First-principles data

When AgMg3Te4 (P-43m, no. 215) is calculated with the RPA on formation and cohesion (on r2SCAN's orbitals), the formation energy by the RPA is -0.70 eV per atom and the cohesive energy by the RPA is 2.66 eV per atom.

We ran r2SCAN on Sc3Ti3C4 (P-3m1) and found that its energy of formation is -0.8 eV per atom.

We ran r2SCAN on a (0001)-oriented surface of Tl2ZrTeO6 (R3, no. 146) and found that its surface energy is 0.0 J/m².

When Tl6HgMoP8O16F16 (C2/m) is calculated with HSE06, the theoretical least direct gap is 2.78 eV.

We ran r2SCAN+rVV10 on cesium silver antimony bromide double perovskite and found that its bulk modulus is 28 GPa.

We ran r2SCAN on NaLa10Ni2Ru8Si8O (Amm2, no. 38) and found that its volume is 22 Å³ per atom.

We ran r2SCAN on Cs2Ba2Ca3H8S2 (I4/mmm, no. 139) and found that its bulk modulus is 31 GPa.

We ran r2SCAN on Zr9Be8PbSi8Bi (P-3m1, no. 164) and found that its net moment is 0.0 μB per atom.